Simulation summary

crystal; case; theory; Cu-Cl distance (breaking bond) [Å]; Cu-Cl Mayer bond order (breaking bond); C-Cl distance (forming bond) [Å]; C-Cl Mayer bond order (forming bond)
transition state of the gas-phase abstraction CuCl + CH3 → Cu + CH3Cl; doublet path; ωB97X-D3(BJ); 2.19; 0.73; 2.21; 0.41